| formula | space group | functional | calculated band-gap energy [eV] |
|---|---|---|---|
| MgGdPtGe₂ | I4̄m2 | r²SCAN | 0.00 |